Co2GeNiSi [P3m1, No. 156], shear strain of +4.5% between the [11-20] and [0001] directions by revTPSS → calculated band gap 0.00 eV
ordered Sr0.5Ca0.5SnO3 [P4/mmm, No. 123] by HSE → calculated band gap 2.87 eV
Pb5P [R32] by SCAN → calculated band gap 0.00 eV
Nb2P3Ta [P2/m, No. 10] by AM05 → calculated band gap 0.00 eV
Br3Cl3CsKPt [R3m, No. 160], keeping the CsRbPtCl3Br3 lattice by HSE06@PBE → calculated band gap 2.78 eV
ordered Cd0.5Zn2.5Sb2 [P-42m, No. 111] by LDA → calculated band gap 0.00 eV
B2 WMo [Pm-3m], -4.5% uniaxial strain along [111], other dimensions held by r²SCAN → calculated band gap 0.00 eV
spinel In2O4Zn by optB88-vdW → calculated band gap 1.51 eV
HfTiO4 [Pmc21] by HSE → calculated band gap 4.29 eV [observed: HfTiO4 (orthorhombic, Pbcn): optical gap = 3.42 eV (film, annealed, indirect allowed transition, XPS Hf:Ti 0.38:0.62, optical absorption)]
OSn, 2D sheet by GGA-PBEsol → calculated band gap 2.95 eV
TaNbV2Si4 [Pmmm], at 2.5 GPa by GGA-PBEsol → calculated band gap 0.00 eV
ordered Si0.625Ge0.375 [P-43m, No. 215], under biaxial strain of -3% in the (110) plane by B3LYP → calculated band gap 1.09 eV